DFT results

* 2H-aluminium nitride, aluminum-site tantalum (Ta$_{\mathrm{Al}}$), charge -1, spin 3/2, about Cs symmetry, nucleus: Al with 4 N at 1.86 to 1.95 Å, 2.93 Å from the atom with the most spin, mean of 2 alike: PBEsol on HSE06 geometries (remark: sensitive to the k-mesh; the isotropic part lacks core polarization) isotropic component of the aluminum-27 hyperfine interaction 6.14 MHz, ²⁷Al anisotropic hyperfine constant b (A∥ = a + 2b) 2.36 MHz
* corundum (aluminum(III) oxide), aluminum-site iridium (Ir$_{\mathrm{Al}}$), charge +2, spin 1, about C1 symmetry, nucleus: Al with 6 O at 1.79 to 2.12 Å, 2.89 Å from the atom with the most spin: r²SCAN on HSE06 geometries (remark: the isotropic part lacks core polarization) isotropic component of the aluminum-27 hyperfine interaction 5.39 MHz, ²⁷Al anisotropic hyperfine constant b (A∥ = a + 2b) 1.04 MHz
* hafnium(IV) oxide [Pca2$_1$], complex of hafnium-site aluminum and an oxygen-site vacancy (Al$_{\mathrm{Hf}}$–V$_{\mathrm{O}}$), charge 0, spin 1/2, on the O site with 4 Hf at a mean 2.18 Å, about C1 symmetry, nucleus: Al with 6 O at 1.91 to 2.12 Å, part of the defect, 3.77 Å from the atom with the most spin: DD-PBE0 on HSE06 geometries (remark: the electron may be partly the host's own; the isotropic part lacks core polarization) isotropic component of the aluminum-27 hyperfine interaction -0.73 MHz, ²⁷Al anisotropic hyperfine constant b (A∥ = a + 2b) 0.39 MHz